Calculated properties

formula; space group; case; theory; remark; result
amorphous SiO2 with 4.1 OH per nm²; -; "etch step (*O)2SiCl2 + HCl(g) + H2O(g) → (*O)SiCl3 + *OH + H2O(g) (HCl breaking the Si-O back bond, with H2O as the proton's relay; once the site has reacted with 1 HCl), at the Si that starts bonded to O at 1.60, O at 1.61, Cl at 2.02 and Cl at 2.04 Å, whose 1.61 Å bond breaks, 1.45 nm² cell"; rev-vdW-DF2//r²SCAN+rVV10; "not checked against measurements; one patch of a glass that a learned potential made; one site of one small amorphous model; the surface is metastable, as it has a lower form"; "co-adsorption energy of both molecules before reaction (negative if bound) -1.22 eV; reaction energy (from the separated reactants to the separated products) -0.17 eV; reaction energy (from the separated reactants to the adsorbed products, before desorption) -0.70 eV; desorption energy of the gaseous product 0.53 eV"
pristine ruthenium (0001) substrate; -; "surface Ru atom (bonded to 9 Ru, and to N of the adsorbate; 0.1 Å above the adsorbate-free surface's top heavy atom; one of 3 alike) beside adsorbed atomic N, surface coverage 0.99 nm⁻²"; RPBE ΔSCF on r²SCAN+rVV10 geometries; -; "core-level Ru 3d5/2 binding energy (from the Fermi level, calibrated to one measured line) 279.96 eV; core-level Ru 3d5/2 binding-energy shift (relative to the substrate's own line) -0.04 eV"
amorphous In-Zn-O with In:Zn = 1:1; -; "Zn atom (bonded to 4 O; 3.50 Å from the defect) at an O vacancy (charge 0; the missing O was bonded to 3 In; nearest metals In at 1.8 Å, In at 1.9 Å, In at 2.7 Å, Zn at 3.0 Å and Zn at 3.3 Å)"; LAK on r²SCAN geometries; "such values missed their lab check; a learned potential made the glass"; quadrupole coupling C_Q of ⁶⁷Zn 28.7 MHz
wurtzite Al0.75Sc0.25N co-doped with Ca (4.17% of cation sites) and Zr (4.17% of cation sites); -; cell relaxed to zero stress, single Al32Sc12Zr2Ca2N48 SQS, all units switched together via the layered hexagonal phase; GGA-PBEsol; "the same calculation in r2SCAN+rVV10 missed its lab check; real films switch at far lower fields"; "intrinsic coercive field from the path's steepest slope (forward) 10.8 MV/cm; intrinsic coercive field from the path's steepest slope (backward) 9.1 MV/cm"
gas-phase reaction SbCl2(OtBu) → SbCl2 + OtBu; -; -; PBE0-D3(BJ); not checked against measurements; "bond dissociation enthalpy at 298 K 289.0 kJ/mol; reaction entropy at 298 K and 1 bar 184 J/(mol K)"
the reaction Ir(Me-amd)(CO)2* + O* → Ir(Me-amd)(CO)* + CO2* on Ir(111); -; Me-amd: N,N'-dimethylacetamidinate; RPBE//rev-vdW-DF2; -; activation barrier from the separately adsorbed reactants 1.81 eV
5-layer stack of BN in Ab Bc Cb Bc Ca stacking; -; atomic planes listed from the bottom, A/B/C for anions and a/b/c for cations; DFT-LDA; not checked against measurements; calculated band gap 3.95 eV
Pd15P2; R-3; r2SCAN-relaxed structure; r²SCAN+SOC + Boltzmann transport with a constant mean free path; "the same calculation in r2SCAN missed its lab check; the mean Hall coefficient's sign depends on the scattering that is assumed"; "ordinary weak-field Hall coefficient at 295 K (negative if electron-like) (field along a) 0.617 ×10⁻¹⁰ m³/C; ordinary weak-field Hall coefficient at 295 K (negative if electron-like) (field along c) -1.49 ×10⁻¹⁰ m³/C; ordinary weak-field Hall coefficient at 295 K (negative if electron-like) (averaged over directions) -0.086 ×10⁻¹⁰ m³/C"
bare W(110); -; "dicarbonyl(methylcyclopentadienyl)(nitrosyl)molybdenum adsorbed on a full inhibitor layer of aniline (bound by aniline → C6H6N* + ½ H2; 2.0 per nm²), less one molecule per cell,, 1.48 nm² cell"; transition-state theory on r²SCAN+rVV10; "not checked against measurements; the adsorbed molecule has taken so much charge that it has all but reacted; with estimated vibrations"; "Arrhenius activation energy of molecular desorption (250 °C) 6.26 eV; log10 of the prefactor of molecular desorption in s⁻¹ (250 °C) 22.1; log10 of the rate constant of molecular desorption in s⁻¹ (150 °C) -52.5; log10 of the rate constant of molecular desorption in s⁻¹ (250 °C) -38.2; log10 of the rate constant of molecular desorption in s⁻¹ (350 °C) -28.6"
monoclinic ZrO2; P2_1/c; interstitial O (O_i), charge +1, spin 1/2, about C1 symmetry, nucleus: Zr with 7 O at 2.07 to 2.27 Å, 3.25 Å from the atom with the most spin; DD-PBE0 on HSE06 geometries; this charge is never the stable one; "quadrupole coupling eQVzz/h of ⁹¹Zr -14.6 MHz; net spin on the atom (in its Voronoi cell) -0.002 electrons"
amorphous 5:1:3 indium-gallium-zinc oxide; -; "Ga atom (bonded to 4 O; 3.37 Å from the defect) at an O vacancy (charge +2; the missing O was bonded to 1 Ga and 2 Zn; nearest metals Zn at 2.4 Å, Zn at 2.5 Å, Ga at 2.7 Å, In at 2.9 Å and Ga at 3.4 Å)"; HSE06 on r²SCAN geometries; "such values missed their lab check; a learned potential made the glass; the sign means little, as η is near 1"; quadrupole coupling C_Q of ⁷¹Ga 15.0 MHz
a-InGaZnO4, surface OH number density = 6.9 per nm²; -; etch step HBr(g) → Br (on 1 Ga) + H (on 1 O) (HBr splitting its H-Br bond, starting over Zn and O), 1.16 nm² surface cell; RPBE//r²SCAN+rVV10; "not checked against measurements; one patch of a glass that a learned potential made; other bonds change too; the surface is metastable, as it has a lower form"; energy of the same dissociation (from the separated reactants to its lowest product found, which may be bonded otherwise than in the equation) -1.52 eV
clean w-ZnO(10-10); -; reaction MoO2Cl2 → MoO2Cl* + Cl* (dissociative adsorption), 1.34 nm² surface cell; transition-state theory on HSE06-D3(BJ)//r²SCAN+rVV10; "r2SCAN+rVV10 missed its lab check on barriers; a lower path may exist"; "log10 of the rate constant of crossing the barrier in s⁻¹ (from the adsorbed state, 100 °C) 8.0; log10 of the rate constant of crossing the barrier in s⁻¹ (from the adsorbed state, 200 °C) 8.8; log10 of the rate constant of crossing the barrier in s⁻¹ (from the adsorbed state, 300 °C) 9.3; log10 of the rate constant of crossing the barrier in s⁻¹ (from the adsorbed state, 400 °C) 9.7"
the reaction Mo(NH3)Cl2* → MoCl2* + NH3* on Mo/N-terminated β-Mo2N(001); -; -; r²SCAN+rVV10//rev-vdW-DF2; "this method puts whole depositions too far uphill; the program warned about an electronic state"; reaction energy (each species adsorbed separately) 0.07 eV
gas-phase dissociation SiMeCl2 → SiMeCl + Cl; -; -; CCSD(T)//ωB97X-D3(BJ); not checked against measurements; bond dissociation energy at 0 K 3.29 eV
H_i near the Si3N4/GaN interfaces (polar faces of GaN); -; 5.4 Å into the GaN from interface 2, the N face, (000-1), of GaN against Si3N4, bonded to 1 Ga + 1 N at charge +1, bonded to 3 Ga at charge -1; r²SCAN; "one site in one model; a metastable level in HSE06; the H stays a proton, with its electrons on the stack's own atoms; the same calculation in HSE06 missed its lab check"; transition level above valence band of GaN (0/-1) 1.48 eV
diffusion of the As interstitial or interstitialcy along the Σ19 (331)[1-10] symmetric tilt grain boundary in diamond-cubic Si; -; defect charge 0; GGA-PBEsol; not checked against measurements; migration barrier (along [1-10]) 0.30 eV
monoclinic HfO2; P21/c; La on Hf's site next to a vacancy of O, charge 0, spin 1/2, on the O site with 3 Hf at a mean 2.08 Å, about C1 symmetry, nucleus: Hf with 6 O at 2.01 to 2.24 Å, 3.57 Å from the atom with the most spin; DD-PBE0 on HSE06 geometries; -; net spin on the atom (in its Voronoi cell) 0.229 electrons
gaseous AlMe2(OAc); -; name: (acetato)dimethylaluminium; CCSD(T)//ωB97X-D3(BJ); "not checked against measurements; the ion is at best metastable"; "adiabatic electron affinity -0.22 eV; anion vertical detachment energy 1.20 eV"
exchange reaction MoO2Cl2(g) + SiH(CH3)3(g) → MoH(O)2Cl(g) + SiCl(CH3)3(g); -; -; ωB97X-D3(BJ); -; "Mo-Cl distance (reacting bond in the first reactant) 2.24 Å; Mo-Cl Mayer bond order (reacting bond in the first reactant) 1.00; Hirshfeld charge on the Mo in the first reactant 0.89 e; Si-H distance (reacting bond in the second reactant) 1.49 Å; Si-H Mayer bond order (reacting bond in the second reactant) 0.94; Hirshfeld charge on the Si in the second reactant 0.36 e"
the gas-phase dissociative electron attachment e⁻ + RuO2Br → RuOBr + O⁻; -; -; r²SCAN-D4//ωB97X-D3(BJ); "not checked against measurements; a ground state's spin is unsure"; thermochemical threshold energy at 0 K 3.86 eV
gas-phase reaction SiClF3 → SiF3 + Cl; -; -; r²SCAN+rVV10//PBE0-D3(BJ); -; reaction enthalpy at 298 K 482.6 kJ/mol
the aqueous conversion of [Sc(NO3)(H2O)5]²⁺ (pentagonal bipyramidal, singlet, ligand bound by 2 O) to [Sc(NO3)(H2O)6]²⁺ (square antiprismatic, singlet, ligand bound by 2 O); -; "balanced by liquid water; ligand, in any protonation state: nitrate"; ωB97M-V/SMD//B3LYP-D4 with no outer waters; not checked against measurements; standard Gibbs energy change at 25 °C 11.7 kJ/mol
C40 MoSi2; -; Bi incorporated on the Si sublattice (BiSi); r²SCAN with HSE06 band edges + a hydrogenic model with r²SCAN's band mass; "an unsure finite-size correction; spin-orbit coupling matters here, and is left out; this method missed its lab check"; "transition level above valence band (+1/0) 0.54 eV; transition level below conduction band (+1/0) 0.00 eV"